Simulation summary

optB88-vdW//rev-vdW-DF2 predicts that AlCl3 adsorbed on Al-terminated Al3Ta(110) precovered with 17.2 Al per nm² (1.4 nm² cell) (remark: the same calculation in rev-vdW-DF2 missed its lab check on clean surfaces) has an adsorption energy (negative if bound) of -1.22 eV and a change in adsorption energy from the clean surface (positive if weaker) of 1.08 eV.
r²SCAN+rVV10 with HSE06 band edges gives molybdenum-site copper (Cu_Mo) in 2H-MoSe2 (P63/mmc) (remark: less sure for a partly filled d or f shell; a charge may not be stable; this method missed its lab check) a transition level above valence band (+1/0) of 0.08 eV and a transition level below conduction band (+1/0) of 1.31 eV.
r²SCAN+rVV10//rev-vdW-DF2 gives OCHCHCO(ads) → OCCHCO(ads) + H(ads) on the Rh(100) surface (remark: not checked against measurements) a reaction energy (each species adsorbed separately) of 0.24 eV.
r²SCAN+rVV10 predicts that the reaction SiCl3* → SiCl2* + Cl* (decomposition of an adsorbed fragment; the group's Cl moves to a surface Ge atom that is two bonds from its site, and its Si atom bonds to a surface Ge atom that is two bonds from its site) at the two atoms of one dimer (Ge-SiCl3 and Ge-Cl) on otherwise clean germanium (001)-(2×1) surface (2.56 nm² slab cell) (remark: this method missed its lab check on barriers; a state with two lone dangling bonds may have a lower, spin-polarized form; the saddle may be that of another motion) has an activation barrier of 1.21 eV and a reverse barrier of 0.84 eV.
HSE06 + one-dimensional multiphonon theory gives chlorine on a lattice site (Cl_C) in cubic diamond (C) (μ_tot(q = +1) = 2 μB, μ_tot(q = 0) = 3 μB) (remark: the spin is unsure; the carrier changes its orbital on the way; from an extrapolated curve; other routes probably dominate; such values missed their lab check badly, and real capture can be far faster) a direct multiphonon capture cross-section at 300 K (electron capture at charge +1) of 6.5e-22 cm², a direct multiphonon capture cross-section at 150 K (electron capture at charge +1) of 2.7e-22 cm², a direct multiphonon capture cross-section at 450 K (electron capture at charge +1) of 4.1e-21 cm², a direct multiphonon capture coefficient at 300 K (electron capture at charge +1) of 1.1e-14 cm³/s, an activation energy of the capture cross-section near 300 K (electron capture at charge +1) of 0.09 eV and a direct multiphonon capture cross-section at 300 K (hole capture at charge 0) of 1.2e-24 cm².
optB88-vdW on rev-vdW-DF2 geometries gives an ordered monolayer of the carboxylic acid C12H25NO2 (R-COOH → RCOO* + ½ H2, R = 11-aminoundecyl) on bare Co(0001) (4.76 molecules per nm², 1 per cell) (remark: not checked against measurements) a reaction energy per molecule (from the uncoated surface and the gas, negative if favourable) of -2.53 eV.
B3LYP-D4/C-PCM predicts that the first intermediate in the aqueous oxidation of the Si-Si bond of SiH2(NH2)-SiH3 (a cluster model of silicon-rich nitride) by HO2⁻ (3 further explicit waters, etchant at 1 mol/L, multistep oxidation; at this point: with the bond whole) has a Si-Si distance (bond to the leaving group) of 2.345 Å.
TASK predicts that In on Al's site near the interface of amorphous Al2O3 on amorphous InGa3Zn2O8 (1.4 Å into the amorphous Al2O3 from interface 1, at a site bonded to 4 O) (remark: one site in one model; shallow levels aren't counted) has a stable charge across the gap of amorphous InGa3Zn2O8 of 0.00 e.
ωB97M-V/SMD//B3LYP-D4 gives the third TS in the aqueous hydrolytic cleavage of the Si-O bond of Si(OH)2F-OSi(OH)3 (a cluster model of SiO2) with HF as helper (3 further explicit waters, etchant at 1 mol/L, associative path; at this point: Si-O breaks) a Si-O Wiberg bond order (bond to the leaving group) of 0.19, an intrinsic atomic orbital charge on the central Si of 1.97 e and an intrinsic atomic orbital charge on the leaving O of -0.89 e.
HSE06-D3(BJ)//r²SCAN+rVV10 gives the etch step *OH + *OH → *O + H2O(g) (H2O forming from OH and a neighbouring OH; once the site has reacted with 2 HF) on clean monoclinic ZrO2(-111) surface (lateral cell area of 1.33 nm²) (remark: not checked against measurements; other bonds change too; the initial surface may have a lower form) a reaction energy (to the separated products, at the best site found) of 1.47 eV.
r²SCAN+rVV10//rev-vdW-DF2 gives CH2CH2I adsorbed on the Ir(111) surface with 3.1 preadsorbed acetylacetonate ligands per nm² (1.61 nm² cell, acac: acetylacetonate) (remark: the same calculation in rev-vdW-DF2 missed its lab check on clean surfaces; the layer rearranges into a higher form than its reference, and a lower one may exist; an adsorbed state may be short-lived; the layer has a lower arrangement that the search missed; the search may have missed a lower arrangement of the layer) a formation energy (against CH4(g), HI(g) and H2(g)) of 1.11 eV.
r²SCAN with semicore states predicts that amorphous InGaZnO_x (In/Ga/Zn molar ratio 10/1/1) (pristine) (remark: such values missed their lab check; a learned potential made the glass) has a mean size of the quadrupole coupling C_Q of ¹⁷O (mean over 7 quenched samples) of 3.09 MHz, a mean size of the quadrupole coupling C_Q of ¹⁷O (lowest of 7 quenched samples) of 2.94 MHz, a mean size of the quadrupole coupling C_Q of ¹⁷O (highest of 7 quenched samples) of 3.31 MHz, a scatter (1σ) of the mean size of the quadrupole coupling C_Q of ¹⁷O (over 7 quenched samples) of 0.12 MHz, a mean size of the quadrupole coupling C_Q of ⁶⁷Zn (mean over 7 quenched samples) of 22.3 MHz and a mean size of the quadrupole coupling C_Q of ⁶⁷Zn (lowest of 7 quenched samples) of 15.8 MHz.